DFT results

Within SCAN+rVV10, Ge₂Bi₂Te₃Se₃ (Cm) (remark: doubtful: the gap is so narrow that the bands may be inverted) is found to have a me* of 0.12 m₀. Within r2SCAN+D3(BJ)-ATM, NaAuF₆ (R-3) (remark: doubtful) is found to have a me* of 2.45 m₀. AuBiO₂ (C2/m) was studied in r²SCAN, where its me* equals 0.33 m₀. Within r2SCAN+D3(BJ), ordered SnS₁.₂₅Se₀.₇₅ (Pm) (remark: doubtful) is found to have a me* of 0.39 m₀. ScTaO₄ (scandium orthotantalate) (I-4m2) was studied in SCAN+rVV10 (remark: doubtful), where its me* equals 0.50 m₀. Within optB88-vdW, In2SeI4 (I4/mmm) is found to have a me* of 0.42 m₀. MgZnCd₂TeSe₃ (Cm) was studied in PBEsol+D3(BJ), where its me* equals 0.09 m₀. Within r2SCAN+D3(BJ), Cd₂GeSiN₄ (I-4) is found to have a me* of 0.23 m₀. Within LDA, Ca5Mg3Si4 (P-43m) is found to have a me* of 0.78 m₀. MgInAlO₄ (R3m) was studied in PBEsol, where its me* equals 0.30 m₀. Ca₄PbO₅ (I4/m) was studied in r²SCAN, where its me* equals 0.98 m₀. Within r2SCAN+rVV10, ThCdNAs (R-3m) is found to have a me* of 0.34 m₀. Cs₆Ag₃AuI₂ (I4mm) was studied in AM05, where its me* equals 0.32 m₀. Within PBEsol, SrSnF₆ (P312) is found to have a me* of 0.72 m₀. Within r²SCAN, RbSrBi (P4/nmm) is found to have a me* of 0.19 m₀. RbKMgCl4 (I4mm) was studied in HSE06, where its me* equals 0.40 m₀. BaAg₂SiS₄ (I222) was studied in mTASK, where its me* equals 0.36 m₀. Zn3In3AsP2Te3 (Cm) was studied in PBEsol, where its me* equals 0.04 m₀. Ca₄SbTe₂Cl (I4/mmm) was studied in mBEEF (remark: doubtful), where its me* equals 0.43 m₀. KIrSe₂ (R3m) was studied in HISS+SOC, where its me* equals 0.36 m₀. Within PBEsol, CaZrP₂O₈ (P-3m1) is found to have a me* of 0.70 m₀. ScInNb2S8 (P2) was studied in r2SCAN+D3(BJ)-ATM (remark: doubtful), where its me* equals 0.76 m₀. CdI₂Cl (C2) was studied in HSE06 (remark: doubtful), where its me* equals 1.33 m₀. Within MGGAC, Na2SnH6 (Fm-3m) is found to have a me* of 0.35 m₀.